DFT results

HSE06+D3 run on tetragonal bismuth oxyiodide (space group No. 129) finished: theoretical smallest direct gap = 2.60 eV, crystallographic density D_x = 8.39 g/cm^3, energy above the lowest-energy combination of other phases = -55 meV per atom [experiment: smallest direct gap = 1.94 eV (298 K, optical absorption), density = 7.922 g/cm³]
HSE06 run on LaScS3 (space group Pnma) finished: theoretical smallest direct gap = 2.79 eV